First-principles data

* In4Al2NSbAs4 [Pm], +1.5% uniaxial strain along [100], other dimensions held: PET-MAD-S 1.6 (machine-learned potential) lowest q = 0 optical phonon frequency ν_opt (minus sign if imaginary) 34.75 1/cm
* Zn2BiSbO6 [R-3]: SevenNet-0 (machine-learned potential) lowest q = 0 optical phonon frequency ν_opt (minus sign if imaginary) 22.34 1/cm
* MoCo [P4/mmm], -2% biaxial strain in the (001) plane: LDA lowest q = 0 optical phonon frequency ν_opt (minus sign if imaginary) 188.9 1/cm
* InB4NP4 [R3m]: PET-MAD-S 1.6 (machine-learned potential) lowest q = 0 optical phonon frequency ν_opt (minus sign if imaginary) 77.74 1/cm
* In4As3Bi [Amm2]: r2SCAN lowest q = 0 optical phonon frequency ν_opt (minus sign if imaginary) 25.15 1/cm
* intermetallic Mg5CdZn4Sn2 [I4/mmm], (001) in-plane biaxial strain of +0.8%: PET-OMat-S (machine-learned potential) lowest q = 0 optical phonon frequency ν_opt (minus sign if imaginary) 30.56 1/cm
* PbZnS2 (lead zinc sulfide) [R-3m]: LDA lowest q = 0 optical phonon frequency ν_opt (minus sign if imaginary) -37.69 1/cm
* wurtzite beryllium telluride [P63mc], (11-20) in-plane biaxial strain of +0.75%: PBEsol lowest q = 0 optical phonon frequency ν_opt (minus sign if imaginary) 65.62 1/cm, average lattice thermal conductivity at 300 K 65.25 W/m·K, 300 K lattice thermal conductivity (LTC) transverse to the c axis 66.46 W/m·K, c-axis lattice thermal conductivity at 300 K 62.82 W/m·K, directionally averaged lattice thermal conductivity at 300 K without isotope scattering 127.7 W/m·K
* SrAl3Si (strontium aluminum silicide) [I4mm]: HISS lowest q = 0 optical phonon frequency ν_opt (minus sign if imaginary) 121.5 1/cm
* intermetallic MgSn8 [I4/mmm], keeping the MgIn8 lattice: PBEsol lowest q = 0 optical phonon frequency ν_opt (minus sign if imaginary) 21.02 1/cm
* rock-salt titanium carbide [Fm-3m], +2% strain along [111], no Poisson relaxation: HSE06 lowest q = 0 optical phonon frequency ν_opt (minus sign if imaginary) 499.8 1/cm
* SrPbSO6 [P312]: PBEsol lowest q = 0 optical phonon frequency ν_opt (minus sign if imaginary) 65.97 1/cm, one-third of the trace of the high-frequency dielectric tensor 4.299, static refractive index n(0) averaged over directions 2.073, birefringence Δn (ne − no) -0.419
* MgBeZn2O4 [P3m1]: PBEsol lowest q = 0 optical phonon frequency ν_opt (minus sign if imaginary) 70.34 1/cm, one-third of the trace of the high-frequency dielectric tensor 3.861, static refractive index n(0) averaged over directions 1.965, birefringence Δn (ne − no) 0.006
* Ti2Si3 [Fdd2]: PET-OMAD-S (machine-learned potential) lowest q = 0 optical phonon frequency ν_opt (minus sign if imaginary) 144.4 1/cm
* intermetallic TiNbRu3Ga [Amm2]: MACE-MPA-0 (machine-learned potential) lowest q = 0 optical phonon frequency ν_opt (minus sign if imaginary) 123.2 1/cm
* intermetallic ScNb2Mn3 [P4/mmm], external pressure of 8 GPa: HSE06 (remark: doubtful: the cells may be in different spin or electronic states, so their differences needn't come from the stated change) lowest q = 0 optical phonon frequency ν_opt (minus sign if imaginary) 90.61 1/cm
* LiZn2ScSe4 (lithium zinc scandium selenide) [I-42m]: vdW-DF2 lowest q = 0 optical phonon frequency ν_opt (minus sign if imaginary) 67.74 1/cm
* intermetallic Hf2TiZr6Ag3 [Cmmm], (001) in-plane biaxial strain of +3%: SevenNet-l3i5 (machine-learned potential) lowest q = 0 optical phonon frequency ν_opt (minus sign if imaginary) 59.52 1/cm
* SrCuRuGe2 (strontium copper ruthenium germanide) [I-4m2]: PBEsol lowest q = 0 optical phonon frequency ν_opt (minus sign if imaginary) 115.9 1/cm, phonon-limited in-plane resistivity ρab at 300 K 32.88 μΩ-cm, 300 K lattice-scattering resistivity along c 52.54 μΩ-cm, total EPC strength λ 0.461, electronic MFP λe (T = 300 K) 3.937 nm
* intermetallic MgZrCuZn [F-43m]: PET-MAD-S 1.6 (machine-learned potential) lowest q = 0 optical phonon frequency ν_opt (minus sign if imaginary) 117.3 1/cm
* SrO2 [Cmcm]: r2SCAN+D3(BJ) lowest q = 0 optical phonon frequency ν_opt (minus sign if imaginary) 85.91 1/cm, one-third of the trace of the high-frequency dielectric tensor 2.680, static refractive index n(0) averaged over directions 1.637
* GaAl3As3Sb [P3m1]: r2SCAN lowest q = 0 optical phonon frequency ν_opt (minus sign if imaginary) 47.63 1/cm
* intermetallic Zr5Mo2 [I4/mmm]: PET-OMAD-S (machine-learned potential) lowest q = 0 optical phonon frequency ν_opt (minus sign if imaginary) 42.27 1/cm
* La2CuSi (lanthanum copper silicide) [Pmmm]: HSE06 lowest q = 0 optical phonon frequency ν_opt (minus sign if imaginary) 53.56 1/cm
* intermetallic Ni8Sn [I4/mmm]: SevenNet-l3i5 (machine-learned potential) lowest q = 0 optical phonon frequency ν_opt (minus sign if imaginary) 115.3 1/cm
* AgI3 (silver iodide) [R-3m]: r2SCAN lowest q = 0 optical phonon frequency ν_opt (minus sign if imaginary) 32.82 1/cm
* intermetallic BaCdCu [P-6m2]: HSE06 lowest q = 0 optical phonon frequency ν_opt (minus sign if imaginary) 80.68 1/cm
* intermetallic RhCu2 [P-3m1]: BEEF-vdW lowest q = 0 optical phonon frequency ν_opt (minus sign if imaginary) 92.27 1/cm
* MgHgSn2P4 [I-4], +1.6% uniaxial strain along [001], other dimensions held: r2SCAN lowest q = 0 optical phonon frequency ν_opt (minus sign if imaginary) 52.27 1/cm
* Ga7NP6 [I-4m2]: PBEsol lowest q = 0 optical phonon frequency ν_opt (minus sign if imaginary) 60.52 1/cm
* Ba2TiNbO6 (barium titanium niobium oxide) [Fm-3m]: MACE-MPA-0 (machine-learned potential) lowest q = 0 optical phonon frequency ν_opt (minus sign if imaginary) 115.2 1/cm
* Ag2Ga2STe3 [C2], at 1.5 GPa: HSE06 lowest q = 0 optical phonon frequency ν_opt (minus sign if imaginary) 28.88 1/cm